DFT results

## monoclinic In3Ga2AlN6 (space group Cm, #8), +1% [001] uniaxial strain, lateral dimensions fixed
GGA-PBE results
nearest-neighbor distance averaged over all atoms: 2.022 Å
minimum distance from N to its nearest neighbors: 1.916 Å
longest N–neighbour distance in the first coordination sphere: 2.252 Å

## orthorhombic ordered Hf0.75Zr0.25N (space group Cmmm, #65), (001) in-plane biaxial strain of +2%, no out-of-plane cell relaxation
GGA-PBE results
nearest-neighbor distance averaged over all atoms: 2.285 Å
minimum distance from N to its nearest neighbors: 2.259 Å
longest N–neighbour distance in the first coordination sphere: 2.359 Å

## hexagonal Au2In (space group P63/mmc, #194), at the lattice parameters of Cu2In
GGA-PBEsol results
nearest-neighbor distance averaged over all atoms: 2.569 Å
average first-shell bond length around the Au site: 2.784 Å

## tetragonal CsPb2Cl5, at the lattice parameters of CsPb2Br5
LDA results
nearest-neighbor distance averaged over all atoms: 2.902 Å
average first-shell bond length around the Cl site: 2.913 Å

## rhombohedral GdAlO3 (gadolinium orthoaluminate) (space group R-3c, #167), +3% [1-100] uniaxial strain, lateral dimensions fixed
GGA-PBE results
remark: doubtful: the cells may differ in a second way, such as a distortion that only some of them made, so their differences needn't come from the stated change
nearest-neighbor distance averaged over all atoms: 1.998 Å
minimum distance from O to its nearest neighbors: 1.911 Å
longest O–neighbour distance in the first coordination sphere: 1.960 Å

## rhombohedral AgNaCl2 (space group R-3m, #166), at the lattice parameters of AgCuCl2
GGA-PBEsol results
nearest-neighbor distance averaged over all atoms: 2.608 Å
avg. NN distance at the Na site (6 neighbors): 2.602 Å

## alpha-quartz germanium oxide (space group P3221, #154), under 4.5 GPa
GGA-PBEsol results
remark: doubtful
nearest-neighbor distance averaged over all atoms: 1.746 Å
minimum distance from O to its nearest neighbors: 1.746 Å
longest O–neighbour distance in the first coordination sphere: 1.757 Å

## TiS (space group Pnma), on the lattice of TiSe
GGA-PBEsol results
nearest-neighbor distance averaged over all atoms: 2.459 Å
avg. NN distance at the S site (6 neighbors): 2.590 Å

## Bi5SbSeTe8, 2D form, uniaxial strain of +1.5% parallel to the shortest primitive vector, no Poisson relaxation
GGA-PBEsol results
nearest-neighbor distance averaged over all atoms: 3.044 Å
z_max − z_min of the atomic positions: 7.418 Å
minimum distance from Sb to its nearest neighbors: 2.949 Å
longest Sb–neighbour distance in the first coordination sphere: 3.157 Å

## monoclinic ordered InGa0.5Al0.5O3 (space group Cm, #8), (001) in-plane biaxial strain of +4.5%, no out-of-plane cell relaxation
GGA-PBEsol results
nearest-neighbor distance averaged over all atoms: 1.985 Å
minimum distance from In to its nearest neighbors: 2.051 Å
longest In–neighbour distance in the first coordination sphere: 2.296 Å

## rhombohedral AlBO3 (aluminium orthoborate) (space group R-3c, #167), at the lattice parameters of CrBO3
r²SCAN results
nearest-neighbor distance averaged over all atoms: 1.516 Å
avg. NN distance at the Al site (6 neighbors): 1.993 Å

## ilmenite-type magnesium metastannate (space group R-3, #148), +1.5% [0001] uniaxial strain, lateral dimensions fixed
GGA-PBEsol results
nearest-neighbor distance averaged over all atoms: 2.052 Å
minimum distance from Sn to its nearest neighbors: 2.047 Å
longest Sn–neighbour distance in the first coordination sphere: 2.143 Å